First-principles data

r2SCAN+rVV10 on r2SCAN geometries predicts that an extra Mo atom in amorphous Ta2O5 (charge 0, mean over cells) (remark: not checked against measurements; a learned potential made the glass; charge or spin leaves the guest in some cells; a saddle is unconfirmed; an electronic state is unsure) has a barrier to migrate 10 Å from its lowest site of 2.09 eV.